compound	space group	theory	result
Ti2FeIn	P4/mmm	r2SCAN	N_3d(E_F) of Ti in states/(eV·Ti atom) 0.79; N_3d(E_F) of Fe in states/(eV·Fe atom) 0.34; N_5s(E_F) of In in states/(eV·In atom) 0.018; N_5p(E_F) of In in states/(eV·In atom) 0.15
intermetallic Ti5MnIr6	P2/m, #10	r2SCAN	slope of ln(magnetic moment) vs. ln(volume) 0.57; modulus of hydrostatic compression 234 GPa